## ordered InP0.5As0.25Sb0.25 (No. 8)
PET-OMat-S (machine-learned potential) results
mean atomic volume: 29.6 Å³ per atom